Computed values

RuCo2Ni2Al5 (Amm2), (010) surface, 8.0 Å film / HSE06 / calculated band gap: 0.00 eV
tetragonal MgZrIn6 (P4/mmm, tetragonal), substitutional Cu on the Mg site (CuMg), 1 in every 4 substituted / PBEsol / DOS within ~0.4 eV of EF: 0.462 states/eV per atom
Bi2WO6 (P42/mnm), neutral H interstitial, 36-atom cell, from the pure elements / PBEsol / defect formation energy: 2.18 eV
(11-20) trigonal CoPd4Ni3 surface (P3m1, trigonal), 6.6 Å thick film / r²SCAN / electron work function: 4.54 eV
(001) orthorhombic ZrNiGe surface (Pnma, orthorhombic), 7.3 Å thick film / r2SCAN+rVV10 / electron work function: 3.55 eV
orthorhombic Pt4In7Fe (Immm, orthorhombic), near configuration / r²SCAN (remark: doubtful: the run may have ended in a false, metastable or unconverged electronic or spin state) / pair interaction energy (negative = attractive): -0.087 eV
Heusler Co2FeSi, substitutional Sn on the Si site (SnSi), 1 in every 8 substituted / HISS / DOS within ~0.4 eV of EF: 0.108 states/eV per atom / spin polarization near EF: 96.49 % / net spin magnetization integrated over the cell: 48 μ_B / largest on-site spin moment: 3.389 μ_B
(100) orthorhombic YMoO3 surface (Pnma, orthorhombic), 11.8 Å thick film / LDA (remark: not the ground state; doubtful: it includes the strain energy of another functional's geometry) / E_surf: 1.67 J/m²
HfMoZr2Se8 (C2/m) / rev-vdW-DF2 / volume: 23.4 Å3/atom
rhombohedral Mg2IrCuO6 (R3, rhombohedral), neutral vacant Cu site (VCu), 40 atoms per supercell / rev-vdW-DF2 / DOS within ~0.4 eV of EF: 0.598 states/eV per atom
(110) tetragonal FeCo2Al3 surface (P4/mmm, tetragonal), 4.0 Å thick film / r²SCAN (remark: doubtful) / E_surf: 2.04 J/m²
cubic Ni3In (Pm-3m, cubic), substitutional Ga on the In site (GaIn), 1 in every 8 substituted / vdW-DF2 / DOS within ~0.4 eV of EF: 1.106 states/eV per atom / spin polarization near EF: -22.59 % / net spin magnetization integrated over the cell: 4.515 μ_B / largest on-site spin moment: 0.215 μ_B
(111) cubic VW surface (Fd-3m, cubic), 14.1 Å thick film / HISS / DOS within ~0.2 eV of EF: 0.677 states/eV per atom
trigonal TlNiGaF6 (P312, trigonal), neutral Tl interstitial (Tl_i), 27 atoms per supercell / AM05 / net spin magnetization integrated over the cell: 5 μ_B / largest on-site spin moment: 1.490 μ_B
rhombohedral MgCd2Zn2Se5 (R3m, rhombohedral) / HSE03 / calculated direct gap Eg,dir: 1.665 eV / mh* (harmonic average over directions): 0.395 m₀
BaGeAs, (11-20) film, about 9 Å thick / r²SCAN / DOS within ~0.2 eV of EF: 0.340 states/eV per atom
Sc2PdAg (P4/mmm) / r²SCAN / lattice constant a: 3.351 Å / length of lattice vector c: 6.733 Å / calculated density: 6.682 g/cm³ / mean nearest-neighbor separation: 2.883 Å / smallest interatomic separation: 2.858 Å
monoclinic BeCd4Te5 (Cm, monoclinic), substitutional Sb on the Te site (SbTe) (next to 1 Be), 1 in every 15 substituted / r2SCAN+SOC (remark: doubtful: it includes the strain energy of another functional's geometry) / ΔE_sub: 1.61 eV
Pd2Al, (001) slab, ~15 Å thick, outermost Pd replaced by Ag / LDA (remark: doubtful) / DOS within ~0.2 eV of EF: 0.364 states/eV per atom
NbPt8 (I4/mmm), (001) surface, 5.9 Å film / PBEsol / calculated band gap: 0.00 eV
(010) monoclinic PdAg4Sn surface (C2/m, monoclinic), 8.5 Å thick film / HSE12s / calculated band gap: 0.00 eV
Tl2SnTe5 (Fmmm), neutral Tl-on-Te antisite (site 2 of 4), 32-atom cell / r²SCAN / average nearest-neighbor outward relaxation at the defect site: -0.020 Å / max. displacement of host atoms: 0.333 Å
β-BeO, substitutional Se on the Be site (SeBe), 1 in every 16 substituted / LDA (remark: doubtful: it includes the strain energy of another functional's geometry) / ΔE_sub: 9.88 eV
Ra2PbTeO6 (Fm-3m), In substituting for Pb, 1 in 4 / PBEsol (remark: doubtful) / ΔE_sub: 0.01 eV
rhombohedral Ge6SnSe8 (R-3, rhombohedral), 2D sheet, 1 layer thick / rVV10 / electron effective mass m*: 0.44 m₀
orthorhombic ordered In0.5Ga0.5Se (Imm2, orthorhombic), 2D sheet, 2 ML / SevenNet-l3i5+D3(BJ) (machine-learned potential) / cleavage energy Ecl: 0.29 J/m²
tetragonal Zr4IrPt (P4/mcc, tetragonal) / PBEsol (remark: without LO-TO splitting) / highest phonon wavenumber at q = 0 (without LO–TO splitting): 226 cm^-1
(010) monoclinic In2Al3PAs4 surface (Cm, monoclinic), 6.1 Å thick film / r²SCAN / calculated band gap: 0.75 eV
Hf2GeSiO8 (Cmm2), Zr substituting for Hf (site 1 of 2), 1 in 8 / HSEsol / calculated max. energy gap near EF: 4.441 eV / calculated E_gap (HOMO-LUMO): 4.441 eV
PuNiC2 (Amm2), S substituting for C, 25% S / TM / spin polarization near EF: 77.24 % / net spin magnetization integrated over the cell: 9.909 μ_B / largest on-site spin moment: 4.855 μ_B
(001) orthorhombic CrGe2 surface (Pnma, orthorhombic), 8.2 Å thick film / HSE12 / calculated band gap: 0.00 eV
cubic Mg2Si / PBEsol (remark: doubtful: the gap is so narrow that the bands may be crossed or inverted) / calculated direct gap Eg,dir: 1.875 eV; vs experiment: smallest direct gap = 2.17 eV